Simulation summary

transition-state theory on ωB97M-V//r2SCAN+rVV10 predicts that the reaction O-Si(nPr)Cl2* + H2O + H2O → O-Si(nPr)Cl(OH)* + HCl + H2O (co-reactant's ligand exchange; following O-H* + Si(nPr)Cl3 → O-Si(nPr)Cl2* + HCl; the grafted Si is bonded to one O of the surface) on α-cristobalite SiO2(101) with 4.9 single silanols per nm² (1.63 nm² cell) (remark: r2SCAN+rVV10 missed its lab check on barriers; a higher saddle may lie on the way; a lower path may exist) has a lg(k/s⁻¹), adsorbed state → TS, at 100 °C of 2.2, a lg(k/s⁻¹), adsorbed state → TS, at 200 °C of 4.6, a lg(k/s⁻¹), adsorbed state → TS, at 300 °C of 6.2 and a lg(k/s⁻¹), adsorbed state → TS, at 400 °C of 7.3.

transition-state theory on HSE06-D3(BJ)//r2SCAN+rVV10 predicts that the reaction H* + H* → H2(g) (recombinative desorption; both atoms leave one Si atom) with both atoms from the first of two neighbouring top atoms that aren't dimerised (SiH-H and SiH-H) on hydrogen-terminated Si(001)-2×1 surface, in-plane strain −1.5% (positive = tensile) (2.29 nm² surface cell) (remark: r2SCAN+rVV10 missed its lab check on barriers; a higher saddle may lie on the way) has a log k (base 10, s⁻¹), 400 °C of -0.4, a log k (base 10, s⁻¹), 600 °C of 3.1, a log k (base 10, s⁻¹), 800 °C of 5.3 and a log k (base 10, s⁻¹), 1000 °C of 6.9.

transition-state theory on HSE06-D3(BJ)//r2SCAN+rVV10 with a CCSD(T) cluster correction gives the reaction CH3* + H* → CH4(g) (recombinative desorption) at two neighbouring atoms of a step's edge (Ge-CH3 and Ge-H) on Si(001)-(2×1):H surface with SB steps of the nonrebonded type, bare only at the reaction site (4.73 nm² surface cell) (remark: r2SCAN+rVV10 missed its lab check on barriers; a spin crossing wasn't calculated; a state with two lone dangling bonds may have a lower, spin-polarized form) a log k (base 10, s⁻¹), 400 °C of -7.6, a log k (base 10, s⁻¹), 600 °C of -2.9, a log k (base 10, s⁻¹), 800 °C of 0.1 and a log k (base 10, s⁻¹), 1000 °C of 2.1.